Simulation summary

Crystal  Space group  Theory  Result
ScK2SbTe4  P2/m  DFT-r2SCAN  lattice constant a 7.675 Å; lattice constant b 4.390 Å; lattice constant c 8.516 Å
Ba2GaAl  R3m  DFT-r2SCAN  lattice constant a 4.498 Å; lattice constant c 27.83 Å